Calculated properties

InGaZnO4 in a low-density amorphous state at 5.24 g/cm³, Zn atom (bonded to 4 O at 1.91 to 2.06 Å), non-defective cell, melt-quench realization 4 by HSE06 on r²SCAN geometries (remark: such values missed their lab check; a learned potential made the glass) -> ⁶⁷Zn quadrupole coupling constant (C_Q) 21.6 MHz